DFT results

r2SCAN gives Ca2 Mg1 Pd3 Sn4 (space group P-4m2) a volume of 22.9 Å³ per atom.

r²SCAN+rVV10 gives FrGdZnTe3 (space group Cmcm) a field gradient Vzz (Fr) of 10.1 ×10²¹ V/m², a field gradient's asymmetry (Fr) of 0.46, a field gradient Vzz (Gd) of 5.07 ×10²¹ V/m², a field gradient's asymmetry (Gd) of 0.23, a quadrupole coupling size (Gd) of 156 MHz and a highest NQR line (Gd) of 78.5 MHz.